Calculated properties

hexagonal MnIr₃ [No. 194] by PBEsol+DMFT (remark: not the ground state) → maximum long-time d-shell magnetic moment in the paramagnetic phase 1.751 Bohr magnetons, maximum equal-time d-shell moment 2.674 Bohr magnetons, ratio of the quasiparticle effective mass to the band mass 2.231
cubic TaCo₂ [No. 227] by PBEsol+DMFT → maximum long-time d-shell magnetic moment in the paramagnetic phase 0.235 Bohr magnetons, maximum equal-time d-shell moment 1.476 Bohr magnetons, ratio of the quasiparticle effective mass to the band mass 1.361
orthorhombic PdPbS [No. 29] by PBEsol+DMFT → maximum long-time d-shell magnetic moment in the paramagnetic phase 0.006 Bohr magnetons, maximum equal-time d-shell moment 0.821 Bohr magnetons, ratio of the quasiparticle effective mass to the band mass 1.028
orthorhombic HfV₂As [No. 63] by PBEsol+DMFT → maximum long-time d-shell magnetic moment in the paramagnetic phase 0.210 Bohr magnetons, maximum equal-time d-shell moment 1.901 Bohr magnetons, ratio of the quasiparticle effective mass to the band mass 1.289
orthorhombic La₂MnRh₂ [No. 71] by PBEsol+DMFT → maximum long-time d-shell magnetic moment in the paramagnetic phase 3.851 Bohr magnetons, maximum equal-time d-shell moment 3.956 Bohr magnetons
tetragonal NiZn₃ [No. 139] by PBEsol+DMFT → maximum long-time d-shell magnetic moment in the paramagnetic phase 0.026 Bohr magnetons, maximum equal-time d-shell moment 0.871 Bohr magnetons, ratio of the quasiparticle effective mass to the band mass 1.113
Fe2RuRhPt2 [P4mm], 1 + 1 superlattice by PBEsol+DMFT (remark: not the ground state) → maximum long-time d-shell magnetic moment in the paramagnetic phase 2.280 Bohr magnetons, maximum equal-time d-shell moment 2.669 Bohr magnetons
Sr2MnZnO2S2 [P3m1] by PBEsol+DMFT → maximum long-time d-shell magnetic moment in the paramagnetic phase 4.779 Bohr magnetons, maximum equal-time d-shell moment 4.802 Bohr magnetons
trigonal MnSeS [No. 164], 2 + 2 superlattice by PBEsol+DMFT → maximum long-time d-shell magnetic moment in the paramagnetic phase 2.996 Bohr magnetons, maximum equal-time d-shell moment 3.258 Bohr magnetons
orthorhombic NbNi [No. 51] by PBEsol+DMFT → maximum long-time d-shell magnetic moment in the paramagnetic phase 0.154 Bohr magnetons, maximum equal-time d-shell moment 1.758 Bohr magnetons, ratio of the quasiparticle effective mass to the band mass 1.280
Mn2Rh2Co2AlGa [P-4m2], 1 + 1 superlattice by PBEsol+DMFT → maximum long-time d-shell magnetic moment in the paramagnetic phase 3.602 Bohr magnetons, maximum equal-time d-shell moment 3.759 Bohr magnetons
monoclinic Au₂MnRhS₄ [No. 3], 1 + 1 superlattice by PBEsol+DMFT → maximum long-time d-shell magnetic moment in the paramagnetic phase 2.347 Bohr magnetons, maximum equal-time d-shell moment 2.716 Bohr magnetons
cubic MgTiIrZn [No. 216] by PBEsol+DMFT → maximum long-time d-shell magnetic moment in the paramagnetic phase 0.195 Bohr magnetons, maximum equal-time d-shell moment 1.656 Bohr magnetons, ratio of the quasiparticle effective mass to the band mass 1.136
rhombohedral Ca₂Co₃Pb [No. 166] by PBEsol+DMFT → maximum long-time d-shell magnetic moment in the paramagnetic phase 0.704 Bohr magnetons, maximum equal-time d-shell moment 1.509 Bohr magnetons, ratio of the quasiparticle effective mass to the band mass 2.332
tetragonal Ir₂Co₃ [No. 139] by PBEsol+DMFT → maximum long-time d-shell magnetic moment in the paramagnetic phase 0.643 Bohr magnetons, maximum equal-time d-shell moment 1.594 Bohr magnetons, ratio of the quasiparticle effective mass to the band mass 1.774
tetragonal Fe₂PtPdSi₂ [No. 99] by PBEsol+DMFT → maximum long-time d-shell magnetic moment in the paramagnetic phase 1.364 Bohr magnetons, maximum equal-time d-shell moment 2.061 Bohr magnetons, ratio of the quasiparticle effective mass to the band mass 2.983
hexagonal Ni₃C [No. 182] by PBEsol+DMFT → maximum long-time d-shell magnetic moment in the paramagnetic phase 0.060 Bohr magnetons, maximum equal-time d-shell moment 1.053 Bohr magnetons, ratio of the quasiparticle effective mass to the band mass 1.366
tetragonal Fe₄Al₃Si [No. 123] by PBEsol+DMFT → maximum long-time d-shell magnetic moment in the paramagnetic phase 0.534 Bohr magnetons, maximum equal-time d-shell moment 1.695 Bohr magnetons, ratio of the quasiparticle effective mass to the band mass 1.569
monoclinic Ca₂Mn₂SbAsH₂ [No. 11], 2 + 2 superlattice by PBEsol+DMFT (remark: not the ground state) → maximum long-time d-shell magnetic moment in the paramagnetic phase 2.659 Bohr magnetons, maximum equal-time d-shell moment 3.061 Bohr magnetons
cubic Mn₂CoSn [No. 216] by PBEsol+DMFT → maximum long-time d-shell magnetic moment in the paramagnetic phase 3.102 Bohr magnetons, maximum equal-time d-shell moment 3.351 Bohr magnetons
NbCo2 [Fd-3m] by PBEsol+DMFT → maximum long-time d-shell magnetic moment in the paramagnetic phase 0.246 Bohr magnetons, maximum equal-time d-shell moment 1.751 Bohr magnetons, ratio of the quasiparticle effective mass to the band mass 1.386
tetragonal HfTiCo₂Pd₂In₂ [No. 99], 1 + 1 superlattice by PBEsol+DMFT → maximum long-time d-shell magnetic moment in the paramagnetic phase 0.494 Bohr magnetons, maximum equal-time d-shell moment 1.603 Bohr magnetons, ratio of the quasiparticle effective mass to the band mass 1.722
tetragonal MnCu₂Ag₂ZnAl₂ [No. 123], 2 + 2 superlattice by PBEsol+DMFT → maximum long-time d-shell magnetic moment in the paramagnetic phase 3.357 Bohr magnetons, maximum equal-time d-shell moment 3.519 Bohr magnetons
tetragonal W₈CoNi [No. 85], 2 + 2 superlattice by PBEsol+DMFT → maximum long-time d-shell magnetic moment in the paramagnetic phase 0.896 Bohr magnetons, maximum equal-time d-shell moment 1.646 Bohr magnetons, ratio of the quasiparticle effective mass to the band mass 1.547